First-principles data

Ir(Me-amd)(CO) adsorbed on Si-terminated IrSi(011) (axes b < a < c), Me-amd: N,N'-dimethylacetamidinate
functional: rev-vdW-DF2
d(Ir–C) in the adsorbate: 1.85 angstrom
d(C–O) in the adsorbate: 1.16 angstrom